Computed values

* tetragonal LaPdAuGa₂ (P4/nmm): r2SCAN mean Bader basin volume (La) 22.2 Å³, mean Bader basin volume (Pd) 21.3 Å³, mean Bader basin volume (Au) 26.2 Å³, mean Bader basin volume (Ga) 15.7 Å³
* monoclinic Zr₃Ga₇ (C2/m): r2SCAN mean Bader basin volume (Zr) 15.3 Å³, mean Bader basin volume (Ga) 18.4 Å³
* BiRhO3 (C2/m): r2SCAN mean Bader basin volume (Bi) 18.7 Å³, mean Bader basin volume (Rh) 12.1 Å³, mean Bader basin volume (O) 11.7 Å³
* hexagonal GdCuO₂ (P6₃/mmc): r2SCAN mean Bader basin volume (Gd) 15.0 Å³, mean Bader basin volume (Cu) 20.0 Å³, mean Bader basin volume (O) 14.5 Å³